Computed values

Within PBEsol, MgPbTi2O6 (magnesium lead titanium oxide) [I4mm, #107] (remark: doubtful: the cell and its end members may not have kept one structure) is found to have a ΔE_mix vs. P4mm PbTiO3 and P4mm MgTiO3 of -0.004 meV/atom.